## KLiCoF4 [P63]
PBE+U results
lattice constant a: 5.491 Å
unit-cell parameter c: 9.355 Å

## VBC [#187], +2.4% biaxial strain parallel to (11-20), zero out-of-plane strain
LDA results
density of states within about 0.2 eV of the Fermi energy: 0.645 states/eV per atom
average Fermi velocity: 4.036 10⁵ m/s
strain energy E_s: 15.04 meV per atom
direction-averaged in-plane stress σ_ip (positive for tension): 13.62 GPa